First-principles data

Q: What does r²SCAN give for YNi2Si (Pnma, #62)?
A: The atomic volume is 15.0 Å3/atom.